First-principles data

At the optB88-vdW//r2SCAN+rVV10 level, the reaction [C5H7O2]* + Hf(NMe2)4 → NMe2* + [C5H7O2]Hf(NMe2)3* (Hf(NMe2)4 = tetrakis(dimethylamido)hafnium) at a full inhibitor layer of acetylacetone (enol) (bound by Hacac → C5H7O2* + H*; 2.6 per nm²) on clean C54-TiSi$_{2}$(001) (supercell area of 1.57 nm²) (remark: not checked against measurements; other bonds change too; the slab has a lower form) shows a reaction energy to the adsorbed products, relative to the separated reactants of 0.17 eV.
At the rev-vdW-DF2 level, chromium atom replacing molybdenum next to a missing tellurium atom in a free-standing 2H-MoTe$_{2}$ monolayer (remark: such values missed their lab check) shows a (1+/0) donor level above the valence band of 0.09 eV, a (1+/0) donor level below the conduction band of 1.01 eV, a vacuum-referenced (+1/0) charge transition level of -4.99 eV, a (0/1-) acceptor level above the valence band of 0.84 eV, a (0/1-) acceptor level below the conduction band of 0.27 eV and a vacuum-referenced (0/-1) charge transition level of -4.24 eV.
According to r2SCAN meta-GGA, O on C's site next to O on C's site in C (Fd-3m) (in its lowest form at each charge) has an algebraically smallest eigenvalue of P$_{ij}$, the elastic dipole tensor, in the +1 charge state with E$_{F}$ at the valence-band edge (positive if the crystal expands) of -4.9 eV, a median eigenvalue of P$_{ij}$ for q = +1 and E$_{F}$ = E$_{v}$ (positive = lattice expansion) of 17.3 eV and a largest elastic dipole eigenvalue at charge +1, Fermi energy at the valence-band maximum (positive if the lattice expands) of 25.3 eV.
According to PBEsol on r2SCAN geometries, lithium diffusing by the vacancy mechanism in Cu (Fm-3m) (replacing copper, with a copper-site vacancy as its partner) (remark: the same calculation in r2SCAN missed its lab check on differences between solutes) has an activation energy of diffusion with equilibrium vacancies of 2.00 eV and an activation energy for diffusion with a frozen-in vacancy concentration of 0.75 eV.
At the ωB97M-V with measured sublimation enthalpies and rev-vdW-DF2's formation energy of the solid level, the reaction Ni(PF3)4(g) + SiH3CH3(g) → NiSi(s) + 4 PF3(g) + H2(g) + CH4(g) (remark: this method missed its lab check) shows an enthalpy of reaction at 298 K of -0.34 eV.
At the r2SCAN meta-GGA level, RuAl (Pm-3m) (in tension along [110], other stresses relaxed) (remark: run without spin, though a magnetic state lies lower at the highest stress) shows a Ru-Al bond length (most elongated bond of this type) under a tensile strain of 12.5% of 2.777 Å and a Ru-Al bond length (most elongated bond of this type) under a tensile strain of 15% of 2.821 Å.
At the RPBE//r2SCAN+rVV10 level, the etch step (*N)SiF3 + HF(g) → *NH + SiF4(g) (HF breaking the last Si-N back bond; once the site has reacted with 2 HF) on β-Si$_{3}$N$_{4}$(0001) (OH: 6.0 nm⁻², NH: 6.0 nm⁻²) (in-plane cell area of 1.50 nm²) (remark: not checked against measurements; the reference surface relaxed to a lower form; the surface is metastable, as it has a lower form) shows an E$_{ads}$ of the reactant (negative if bound) of -0.36 eV, an overall reaction energy (isolated reactants to isolated products) of -1.20 eV, an energy of the adsorbed products relative to the separated reactants of -0.98 eV and an E$_{des}$ of the gaseous product of -0.22 eV.
According to r2SCAN+rVV10, the etch step (*O)3Si(OH) + HF(g) + H2O(g) → (*O)2SiF(OH) + *OH + H2O(g) (HF breaking the Si-O back bond, with H2O as the proton's relay) on hydroxylated α-cristobalite SiO$_{2}$(101) with 4.9 single silanols per nm² (cell area 1.63 nm²) (remark: not checked against measurements; a better way to the gas may need less) has an energy to desorb the gaseous product of 0.51 eV.
According to ωB97M-V//ωB97X-D3(BJ), gaseous GeH2(SiH3) (name: dihydrido(silyl)germanium) has a germanium 4p content of the orbital vacated by vertical electron removal of 78 %, a hydrogen 1s content of the orbital vacated by vertical electron removal of 8 %, a germanium 4s content of the orbital vacated by vertical electron removal of 6 %, a proportion of the orbital vacated on vertical ionisation lying outside the occupied shells of the free atoms of 4 % and a r.m.s. radius of the orbital that loses an electron on vertical ionisation of 1.8 Å.
According to r2SCAN+rVV10, Ga-site Ge in free-standing GaS single layer has a charge state with the lowest formation energy at midgap E$_{F}$ of 1 e.
At the ωB97M-V/SMD//B3LYP-D4 level, the aqueous cleavage of the Si-N bond of Si(OPO(OH)2)(OH)2-NHSiH3 (a cluster model of nitride in phosphoric acid) by HF (3 extra explicit H2O, [etchant] = 1 M, associative pathway) (remark: this method missed its lab check) shows a reactant-complex free energy at 25 °C, referenced to the free reactants of -9.1 kJ mol⁻¹, a G(TS1) − G(separated reactants) for Si–F formation at 25 °C of 14.5 kJ mol⁻¹, a ΔG(INT) vs. separated reactants (adduct, 25 °C) of -39.4 kJ mol⁻¹, a Gibbs energy at 25 °C of the second transition state, where the silicon–nitrogen bond breaks, referenced to infinitely separated reactants of -26.6 kJ mol⁻¹ and a G(product complex) − G(separated reactants) at 25 °C of -72.4 kJ mol⁻¹.
At the r2SCAN meta-GGA level, an O vacancy in amorphous In-Ga-Zn oxide (In:Ga:Zn = 3:2:1) (174-atom sample no. 2) (remark: a learned potential made the glass; not checked against measurements; the RPA puts such levels lower in energy; corrected for the glass's own relaxation) shows a trap depth below E$_{C}$ of the (+2/0) level, with the energetically preferred site taken for each charge of -0.12 eV.